DFT results

Within ωB97M-V//r2SCAN+rVV10, HfCl<sub>4</sub>(ads) on bare α-phase Al<sub>2</sub>O<sub>3</sub>(1-102) (coverage 0.82 per nm², intact) (remark: not checked against measurements) is found to have an E<sub>slab</sub>+ads − E<sub>slab</sub> − E<sub>ads</sub>,free of -3.80 eV.
The etch step (*Ge)2(*GeH)GeH + CF2(g) → (*Ge)2GeH-CF2-*GeH (CF2 inserting into the Ge-Ge dimer bond) on Ge(100)-(2×1), with one H on each dimer atom (1.28 nm² cell) was studied in r2SCAN+rVV10 (remark: its k-points omit Γ, so the gap may be too wide), where its vacuum-aligned HOMO level of the starting slab equals -4.92 eV and its pre-reaction lowest unoccupied energy level of the slab with respect to vacuum equals -3.54 eV.